First-principles data

F-43m InP containing 3.1×10²⁰ cm⁻³ of Hg_In defects (1.56% of In sites), non-SOC calculation, ordered array of charge-neutral dopants, undoped r2SCAN+rVV10 cell parameters; LAK on r2SCAN geometries (remark: not checked against measurements); doped-to-undoped band velocity ratio at the Fermi surface, corrected for supercell band folding: 0.91; retained spectral weight (unfolded band, Fermi surface): 79 %; fraction of the band's weight on mercury at the Fermi surface: 4.9 %; wavefunction weight of the undoped band on the replaced atom at k_F: 0.4 %
crystalline InAlP2 (P-4m2) with 6.8×10²⁰ cm⁻³ of Be impurities at 6.25% Al-site occupancy, neutral dopants arranged periodically in an ordered alloy, fixed undoped r2SCAN cell, without spin-orbit interaction; TASK on r2SCAN geometries (remark: not checked against measurements); doped-to-undoped band velocity ratio at the Fermi surface, corrected for supercell band folding: 0.98; retained spectral weight (unfolded band, Fermi surface): 97 %; fraction of the band's weight on beryllium at the Fermi surface: 0.6 %; wavefunction weight of the undoped band on the replaced atom at k_F: 0.3 %
P63mc phase of ZnO incorporating 1.2×10²¹ P atoms per cm³ in place of 2.78% of its Zn atoms, periodic charge-neutral dopants, lattice of the undoped crystal from r2SCAN, site point group m, no spin-orbit coupling; TASK on r2SCAN geometries (remark: not checked against measurements; another form is close in energy, and other methods may prefer it); doped-to-undoped band velocity ratio at the Fermi surface, corrected for supercell band folding: 0.92; retained spectral weight (unfolded band, Fermi surface): 89 %; fraction of the band's weight on phosphorus at the Fermi surface: 2.0 %; wavefunction weight of the undoped band on the replaced atom at k_F: 1.2 %
γ-InSe (R3m) with 2 at.% of the Se sublattice occupied by As (3.4×10^20 cm^-3), bulk, supercell with neutral dopants, site next to 3 In in the lower (−z) half-layer, fixed undoped r2SCAN+rVV10 lattice, Wyckoff site symmetry 3m, spin-orbit coupling omitted; TASK on r2SCAN+rVV10 geometries (remark: not checked against measurements; another form is close in energy, and other methods may prefer it; the mass is rough, as the band is strongly mixed); doped-to-undoped band velocity ratio at the Fermi surface, corrected for supercell band folding: 0.96
In-site-doped In2O3 (Ia-3) with [Y]/([Y] + [In]) = 1.56% (4.8×10²⁰ cm⁻³), r2SCAN cell dimensions of the dopant-free crystal, periodic neutral dopants on 6-coordinate sites with O ligands, local point group 2, spin-orbit effects excluded; TASK on r2SCAN geometries (remark: not checked against measurements; another form is close in energy, and other methods may prefer it); zone-folding-corrected conduction-band group velocity relative to the undoped band's, at the Fermi level that one electron per dopant would give: 0.99; conduction-band unfolding weight at the nominal Fermi energy for one electron per impurity: 98 %; yttrium admixture in the conduction band at the level reached if each dopant gave one electron: 0.2 %; replaced-atom character of the undoped conduction band at the energy corresponding to a filling of one electron per dopant: 0.9 %
Ta-doped InGaZnO4 (R3m, 6.25% of Zn sites, 7.7×10²⁰ cm⁻³), periodically doped crystal, Ga and Zn segregated by layer, neutral dopants in a C_s configuration, cell held at the pristine r2SCAN size and shape, no spin-orbit interaction; TASK on r2SCAN geometries (remark: not checked against measurements); doped-to-undoped band velocity ratio at the Fermi surface, corrected for supercell band folding: 0.92; retained spectral weight (unfolded band, Fermi surface): 84 %; fraction of the band's weight on tantalum at the Fermi surface: 6.6 %; wavefunction weight of the undoped band on the replaced atom at k_F: 0.5 %